- RhRbCs3O4 [No. 8]: DFT-HSE06 calculated band-gap energy 2.43 eV
- ordered ZnS0.25Te0.75 [No. 121], (100) surface, 11.8 Å thick layer: DFT-HSE06 calculated band-gap energy 1.66 eV
- La2Pt2SbP [P3m1], (11-20) surface, 4.4 Å film: DFT-HSE06 calculated band-gap energy 0.70 eV
- Al2S2Se [No. 109]: DFT-PBEsol calculated band-gap energy 2.70 eV
- CrV5 [No. 65]: DFT-HSE06 calculated band-gap energy 0.00 eV
- La4Ba2Sb3O2 [No. 139]: BEEF-vdW calculated band-gap energy 0.00 eV
- Bi2MgSr2 [No. 36]: HISS calculated band-gap energy 1.25 eV
- FeCa3O4 [No. 221]: PBEsol+DMFT calculated band-gap energy 3.73 eV
- In2Sc3Mg, (110) thin film, thickness: approx. 8 Å: HSEsol calculated band-gap energy 0.00 eV
- Zn3BeTe4 [No. 121], (100) surface, 8.9 Å thick layer: DFT-HSE06 calculated band-gap energy 1.61 eV
- MnSr2TeO6 [No. 87], (100) surface, 11.2 Å thick layer: optPBE-vdW (remark: not the ground state) calculated band-gap energy 0.30 eV
- Rh2Pd3 [R-3m]: DFT-r2SCAN calculated band-gap energy 0.00 eV